Simulation summary

formula, symmetry, case, method, remark, result
MnFeAuAl3, "I4/mmm, no. 139", -, PET-OMat-S (machine-learned potential), doubtful: it relaxed to a cell whose proportions differ from the given one's by over 8%, Hill shear modulus 45.24 GPa; aggregate Young's modulus Y (VRH) 121.6 GPa; stiffness matrix element C11 232.3 GPa; stiffness matrix element C12 101.4 GPa; stiffness matrix element C13 108.8 GPa; stiffness matrix element C33 126.3 GPa
Ca2N2F, "C2/c, no. 15", -, HSE, -, min. optical phonon freq. at Γ (imag. as negative) 135.8 cm-1
La6MoO12, "R-3, no. 148", under 6 GPa pressure, PET-MAD-S 1.6 (machine-learned potential), -, volume per atom 15.2 Å^3/atom
Cu2HgSiSeS2Te, "Cm, no. 8", -, SevenNet-l3i5 (machine-learned potential), -, volume per atom 22.8 Å^3/atom
Ru5Rh3, Amm2, -, DFT-LDA, -, calculated band-gap energy 0.00 eV
LuFe2Si2, "I4/mmm, no. 139", -, HSE, -, volume per atom 14.2 Å^3/atom
In3Ga3Sb2As2P2, Cm, -, r²SCAN, -, Γ-point frequency of the computational cell's topmost phonon branch 335.2 cm-1; energy relative to the composition-weighted average of In3Ga3Sb2P4 and In3Ga3Sb2As4 in their Cm forms -2.515 meV atom⁻¹
RuPdAs, "F-43m, no. 216", -, optB88-vdW, -, volume per atom 16.6 Å^3/atom